HgLiRbTe₂ (I-4m2, No. 119) by AM05 → E_form -0.83 eV atom⁻¹